DFT results

Experiment gives Ti3AlC2 (P63/mmc) a resistivity of 35.3 μΩ cm (312 MAX phase, 300 K) and a resistivity of 99 μΩ cm (ceramic, along c). DFT (PBEsol) gives hexagonal titanium aluminium carbide 312 (space group P6_3/mmc, No. 194) a 300 K lattice-scattering resistivity in the basal plane of 11.80 uOhm cm, a c-axis electron-phonon resistivity at room temperature of 61.74 uOhm cm, an electron-phonon coupling strength λ of 0.185 and an electronic MFP λe (T = 300 K) of 12.16 nm.